{"compound": "LiMgBN₂", "space_group": "I-4m2, #119", "method": "rev-vdW-DF2", "magnetic moment [Bohr magnetons per atom]": 0.0}
{"compound": "Sb₈Se₉S₃", "space_group": "P-1, #2", "method": "r²SCAN+rVV10", "magnetic moment [Bohr magnetons per atom]": 0.0}
{"compound": "Ti₂NiAl₄Si", "space_group": "Pmmm, #47", "method": "DFT (PBEsol)", "magnetic moment [Bohr magnetons per atom]": 0.0}
{"compound": "MgBe₃O₄", "space_group": "P6₃mc, #186", "method": "r2SCAN meta-GGA", "magnetic moment [Bohr magnetons per atom]": 0.0}